Calculated properties

r2SCAN gives SrV2O6 (space group C2/m) (+2.4% biaxial strain in the (010) plane, other dimensions held) a static permittivity of 17.9.
PBEsol+U gives Li2BaHfO4 (space group I-42m) a static permittivity of 10.5.